Computed values

According to HSE06, the Na_Zn–Cu_Zn center in zinc(II) oxide (ZnO) (most favourable atomic arrangement for each defect charge) (remark: not checked against measurements) has a (0/-1) charge transition level above the VBM at -1.5% hydrostatic volume change of 0.695 eV, a (0/-1) charge transition level above the VBM at +1.5% hydrostatic volume change of 0.695 eV, a thermodynamic transition level ε(0/-1) relative to the valence band maximum under -2% biaxial strain in the (001) plane of 0.698 eV, a thermodynamic transition level ε(0/-1) relative to the valence band maximum under +2% biaxial strain in the (001) plane of 0.697 eV, a Fermi level above E_V at which the stable charge state changes between 0 and -1, for the lowest-energy defect orientation at -1% strain under uniaxial stress along [100] of 0.688 eV and a Fermi level above E_V at which the stable charge state changes between 0 and -1, for the lowest-energy defect orientation at +1% strain under uniaxial stress along [100] of 0.683 eV.

According to HSE06, the H_i–Fe_Ga center in gallium(III) nitride (GaN) (most favourable atomic arrangement for each defect charge) (remark: not checked against measurements) has a (+1/0) charge transition level above the VBM at -1.5% hydrostatic volume change of 1.405 eV, a (+1/0) charge transition level above the VBM at +1.5% hydrostatic volume change of 1.386 eV, a thermodynamic transition level ε(+1/0) relative to the valence band maximum under -2% biaxial strain in the (001) plane of 1.347 eV, a thermodynamic transition level ε(+1/0) relative to the valence band maximum under +2% biaxial strain in the (001) plane of 1.238 eV, a Fermi level above E_V at which the stable charge state changes between +1 and 0, for the lowest-energy defect orientation at -1% strain under uniaxial stress along [100] of 1.331 eV and a Fermi level above E_V at which the stable charge state changes between +1 and 0, for the lowest-energy defect orientation at +1% strain under uniaxial stress along [100] of 1.346 eV.